Simulation summary

Formula  Case  Method  Remark  Quadrupole coupling C_Q of ¹⁷O [MHz]
amorphous InGaZnO4 with a low mass density of 5.53 g cm⁻³  O atom (bonded to 1 In, 1 Ga and 1 Zn; 3.57 Å from the defect) at interstitial H (charge -1; as H on metal; nearest metals Zn at 1.7 Å, Zn at 1.7 Å, Ga at 3.3 Å, Zn at 3.5 Å and In at 3.7 Å)  HSE06 on r²SCAN geometries  such values missed their lab check; a learned potential made the glass; usually not the lowest form at this charge  5.74